Calculated properties

PBEsol+SOC run on Fe10SnSi in C2/m finished: net spin moment = 1.82 Bohr magnetons per atom
PBEsol run on NiPtCo2 in Pmma, pressure: 2 GPa finished: net spin moment = 1.07 Bohr magnetons per atom
r²SCAN run on ilmenite-type MnGeO3, (0001) plane strained biaxially by -1.5%, remaining dimensions unchanged finished: net spin moment = 0.00 Bohr magnetons per atom
vdW-DF-C09 run on CrNbSi3C5 in P3m1 finished: net spin moment = 0.14 Bohr magnetons per atom
OFR2 run on CuFeAg2P2O8 in P-4, cell parameters taken from Ag2FeCuAs2O8 finished: net spin moment = 0.36 Bohr magnetons per atom
PBEsol+SOC run on TmLiS2 in R-3m finished: net spin moment = 0.42 Bohr magnetons per atom
r²SCAN run on W5Mn in Cmmm, collinear AFM, moments changing sign from one (001) plane to the next finished: net spin moment = 0.00 Bohr magnetons per atom
PBEsol run on CrRb3Te4 in I-43m, -0.5% biaxial strain parallel to (001) finished: net spin moment = 0.12 Bohr magnetons per atom
r²SCAN run on Cr6Ti2C4AsP3 in Cm (remark: doubtful) finished: net spin moment = 0.47 Bohr magnetons per atom
r²SCAN run on Al2Co3Fe in P4/mmm, +1% strain applied along the [001] axis finished: net spin moment = 0.88 Bohr magnetons per atom
B1WC run on TaCrSr2O6 in P4/mbm, FM state finished: net spin moment = 0.30 Bohr magnetons per atom
r²SCAN run on Fe5RhPt2 in I4/mmm, +1% biaxial strain in the (001) plane finished: net spin moment = 2.06 Bohr magnetons per atom